## monoclinic Ga3Cu11 (Pm, no. 6), point defect Si_Ga (site 1 of 2), on 1 of 6 sublattice sites
HSE06 results
substitution energy E_sub: 0.26 eV